DFT-PBE gives a NiAs-type PtBi(11-20) slab (4.4 Å thick film) (remark: doubtful: it includes the strain energy of another functional's geometry) a surface energy σ of 0.58 J m-2.
DFT-PBE predicts that the (0001) surface of corundum-type In2O3 (space group R-3c) (4.9 Å film) has an electron affinity χ of 4.40 eV. Experiment gives In2O3 (Ia-3) an electron affinity of 4.5 eV.
DFT-PBEsol predicts that Sb2Se25 (space group P1) (closely spaced impurity pair) has a d_min(Sb–Sb) of 2.996 angstrom.
DFT-PBE predicts that Re2MoO9 (space group Cmmm) has a mass density of 5.621 g cm⁻³, a mean NN distance of 1.896 angstrom, a lattice parameter a of 7.397 angstrom, a b of 12.88 angstrom, a lattice constant c of 3.798 angstrom and a mean nearest-neighbour (NN) distance of rhenium for a coordination number of 6 of 1.898 angstrom.
SCAN predicts that an ordered Ga0.25Al0.75P0.25As0.75(010) slab (space group Cm) (8.0 Å thick film) has a calculated lowest direct band-gap energy E_dir of 1.758 eV.
DFT-PBEsol gives YHf (space group C2/m) a mass density of 8.746 g cm⁻³, a mean NN distance of 3.139 angstrom, a lattice parameter a of 11.90 angstrom, a b of 3.313 angstrom, a lattice constant c of 5.853 angstrom and a conventional unit-cell parameter β of 118.4 deg.
DFT (LDA) predicts that MoTaS2Se2 (space group P-6m2) (remark: doubtful) has a density of states N(E) averaged over approximately EF ± 0.4 eV of 0.396 states/eV per atom.
DFT-PBE predicts that a Mn2AlB2 MAB phase(100) slab (space group Cmmm) (7.2 Å thick film) has a mean NN distance of 2.010 angstrom, a film thickness t from the outermost nuclear positions of 5.906 angstrom and a minimum nearest-neighbour distance of 1.752 angstrom.